crystal  case  functional  remark  result
free-standing α-Al₂O₃(0001) slab (corundum, R3̄c) with 7 cation layers  indexed on a 4.8 × 4.8 × 13.0 Å cell, 2×2 cell, bare, doped with 1 Y for Al per 78 Å² cell, dopants in the outermost cation layer  PBEsol on r2SCAN+rVV10 geometries  not checked against measurements  solution energy (taking up bixbyite Y2O3 and giving off corundum) 0.482 eV per Y; vacuum-level offset of the doped film minus that of the undoped film (dopant-side face relative to the opposite face) -1.28 eV
a free-standing (001) film of 6 cation layers cut from monoclinic (P21/c) HfO2  2×1 cell, bare, doped with 2 Y for Hf and 1 O vacancy per 53 Å² cell, dopants in the second cation layer  one-shot HSE06 on r2SCAN+rVV10 orbitals and geometries  not checked against measurements; includes a move of the O vacancy to the surface  dissolution energy of bixbyite Y₂O₃ with displaced host cations forming monoclinic HfO₂ 0.334 eV per Y